{"compound": "ordered Mg0.5Zn0.5SnAs2", "space_group": "No. 82", "method": "WC", "heat of formation [eV per atom]": -0.21}
{"compound": "ScNbAs", "space_group": "No. 129", "method": "AM05", "average DOS within approximately ±0.2 eV of the Fermi level [states/eV per atom]": 0.578}
{"compound": "Sc3In2N5", "space_group": "C2/m", "method": "HSE", "theoretical min. direct gap [eV]": 2.651}
{"compound": "MgGa2HfO6", "space_group": "No. 146", "system": "ε_[11-20] = -1.2%, uniaxial", "method": "r²SCAN+D3(BJ)-ATM", "average high-frequency dielectric constant": 3.929, "n∞ (orientational average)": 1.982}
{"compound": "CdSO4", "space_group": "No. 82", "method": "HSE", "theoretical bandgap energy [eV]": 5.50}
{"compound": "Ba3Mg2As4", "space_group": "No. 12", "method": "r²SCAN0", "theoretical bandgap energy [eV]": 1.03}
{"compound": "Pb2S3", "space_group": "R-3m", "system": "on the lattice of Sn2S3", "method": "rVV10", "average DOS within approximately ±0.2 eV of the Fermi level [states/eV per atom]": 0.506}
{"compound": "Sb2Se2Te", "space_group": "No. 166", "system": "-3% strain along [11-20], no Poisson relaxation", "method": "LDA", "lowest ω_opt(Γ) (< 0 if imaginary) [1/cm]": 60.96}
{"compound": "Ag4SnBi", "space_group": "F-43m", "method": "PET-MAD-S 1.6 (machine-learned potential)", "heat of formation [eV per atom]": 0.11}
{"compound": "ordered Ba0.75Ca0.25Se", "space_group": "No. 123", "method": "r²SCAN", "direction-averaged hole mass mh (harmonic mean) [m_0]": 0.530}
{"compound": "KAgO2", "space_group": "No. 15", "method": "r²SCAN", "distance from potassium to the closest atom in its first coordination shell [angstrom]": 2.697, "longest K bond length in the first coordination shell [angstrom]": 2.930}
{"compound": "Mg3Zn3S2Te3Se", "space_group": "No. 8", "method": "HSE", "heat of formation [eV per atom]": -0.96}